Ir (Fm3̄m, No. 225), boron interstitial (Bᵢ), B₂H₆/H₂ atmosphere at 1 bar per gas, in the absence of compound formation / RPBE on rescaled r2SCAN geometries (remark: the same calculation in r2SCAN missed its lab check on heats of solution; beyond the dilute limit, so only a formal value) / log₁₀ ceq (dissolved B atoms per host atom, T = 400 °C) -0.7 / log₁₀ ceq (dissolved B atoms per host atom, T = 800 °C) 1.5